First-principles data

a free-standing (100) film of 6 cation layers cut from polar orthorhombic (Pca21) ZrO2, polar axis c, with 3 H2O taken up on each face per 26 Å² cell | LDA on r2SCAN+rVV10 geometries (remark: the same calculation in r2SCAN+rVV10 missed its lab check; the bare film is only metastable) | reaction energy per H$_2$O taken up by the bare film (negative if exothermic) -1.486 eV
free-standing HfO$_2$ slab (parent phase: polar orthorhombic Pca21, orientation: (001), cation layers: 4), polar axis c, 1×2 cell, with 1 × (O²⁻ added on the positive face and O²⁻ taken off on the negative face) per 52 Å² cell | PBEsol on r2SCAN+rVV10 geometries (remark: not checked against measurements; it may have no barrier to the lower form; rough, as the bare film leaves this phase; only metastable) | total-energy difference from the pristine slab per charge pair introduced at the surfaces (negative = stabilizing) 2.117 eV
isolated slab with 5 metal-atom layers built from bulk non-polar Pbcn Hf$_{0.5}$Zr$_{0.5}$O$_2$ in the (111) orientation, indexed on a 4.9 × 5.7 × 5.2 Å cell, Hf and Zr in alternate planes, with 2 H2O taken up on each face per 48 Å² cell | one-shot HSE06 on r2SCAN+rVV10 orbitals and geometries (remark: the same calculation in r2SCAN+rVV10 missed its lab check; the bare film is only metastable; it may have no barrier to the lower form; only metastable) | reaction energy per H$_2$O taken up by the bare film (negative if exothermic) -1.585 eV